DFT results

Fe (space group Im-3m), in shear on (110) along [001], other stresses relaxed by RPBE (remark: functionals differ widely for this metal) => τ_true at shear strain γ = 1.4% 1.18 GPa, τ_true at shear strain γ = 3.5% 2.79 GPa, τ_true at shear strain γ = 7% 5.24 GPa, τ_true at shear strain γ = 10.5% 7.85 GPa, τ_true at shear strain γ = 14% 10.6 GPa, τ_true at shear strain γ = 17.5% 12.9 GPa
TiSi2 (titanium disilicide) (space group P6222), C40, [01-10](0001) shear, all other σ_ij = 0 by RPBE => τ_true at shear strain γ = 21% 12.6 GPa, τ_true at shear strain γ = 23.3% 13.1 GPa, τ_true at shear strain γ = 24% 13.1 GPa, τ_true at shear strain γ = 24.5% 13.0 GPa, τ_true at shear strain γ = 25.4% 12.7 GPa, τ_true at shear strain γ = 26.2% 12.3 GPa
GaN (gallium nitride) (space group P63mc), ordered alloy with scandium at a site fraction x = 1/6 on the gallium sublattice, B4 parent lattice, cell formula Ga5ScN6, cell symmetry P31m, total charge 0, shear plane (10-10), shear direction [-12-10], all other stresses zero by r2SCAN => τ_true at shear strain γ = 1.4% 1.25 GPa, τ_true at shear strain γ = 3.5% 3.07 GPa, τ_true at shear strain γ = 7% 5.96 GPa, τ_true at shear strain γ = 10.5% 8.59 GPa, τ_true at shear strain γ = 14% 10.9 GPa, τ_true at shear strain γ = 17.5% 12.6 GPa
IrSi (iridium monosilicide) (space group Pnma), MnP-type, b < a < c, (100)[010] shear, all other stress components relaxed by PBEsol => τ_true at shear strain γ = 21% 11.2 GPa, τ_true at shear strain γ = 24.5% 11.2 GPa, τ_true at shear strain γ = 28% 9.90 GPa